Crystal, Symmetry, Theory, Average nearest-neighbor distance at the 6-coordinate Po site [Å]
Sn6S2PoTe3, C2/m, DFT (r2SCAN), 3.186